Calculated properties

formula & space group & case & functional & computed E_gap [eV] & experiment \\
\hline
monoclinic Ga2NbO8Ta & P2, no. 3 & - & r²SCAN & 3.72 & - \\
(11-20)-oriented trigonal Au5In2Sb2 surface & P-3m1, no. 164 & 4.1 Å thick & HSE & 0.00 & - \\
YbPd2Si & Pnma & (010) surface, 10.3 Å film & HSE & 0.00 & - \\
(100)-oriented tetragonal Hf5N4 surface & I4/m, no. 87 & 14.2 Å thick & HSE12 & 0.00 & - \\
Ni2SbZr2 & - & (100)-cut slab, thickness t ≈ 10 Å (ordered-cell indices) & GGA-PBEsol & 0.00 & - \\
Bi8O8Te3S & P4/mmm & - & HSE & 0.24 & - \\
cubic Ni2O4Sn & Fd-3m, no. 227 & - & HSE & 2.09 & - \\
rhombohedral F6KOs & R-3m, no. 166 & - & r²SCANh & 3.12 & - \\
triclinic LiLuSSe & P1, no. 1 & - & HISS & 3.04 & - \\
(11-20)-oriented trigonal AgAu2CaZn2 surface & P-3m1, no. 164 & 8.9 Å thick & HSE & 0.00 & - \\
Co2AuCuSn4 & P-3m1 & (11-20) surface, 10.1 Å film & HSE & 0.00 & - \\
(110)-oriented tetragonal CuPt2Ti surface & P4/mmm, no. 123 & 9.1 Å thick & GGA-PBEsol & 0.00 & - \\
cubic HNa & Fm-3m, no. 225 & - & LDA & 3.55 & - \\
(001)-oriented alpha-Gd2S3 surface & - & 7.5 Å thick & HSE & 2.42 & bulk Gd2S3 (phase not stated): band gap = 2.55 eV \\
(001)-oriented monoclinic InIrO4 surface & P2/c, no. 13 & 10.6 Å thick & r²SCAN & 0.00 & - \\
(0001)-oriented hexagonal MoZn3 surface & P6_3/mmc, no. 194 & 15.5 Å thick & HSE & 0.00 & - \\